Calculated properties

According to DFT (r2SCAN), CaHgSe2 (calcium mercury selenide) (space group Pnnm, orthorhombic) has a volume of 28.0 Å³/atom.